First-principles data

Within HSE12s, the (11-20) surface of BaZrP2 [R-3m] (7.8 Å film) is found to have a calculated minimum vertical band gap of 0.831 eV.